Calculated properties

| compound | space group | system | functional | average volume per atom [Å3/atom] |
|---|---|---|---|---|
| ordered In0.75Ga0.25Se | Cm, monoclinic | - | PBE+D3(BJ) | 28.1 |
| ordered Sn0.6Ge0.3Si0.1 | R3m, rhombohedral | - | MACE-MPA-0 (machine-learned potential) | 30.1 |
| CoRu4 | R-3m, rhombohedral | - | PBE | 13.4 |
| MnCoNi6 | C2/m | +1% biaxial strain in the (001) plane | PBE | 11.3 |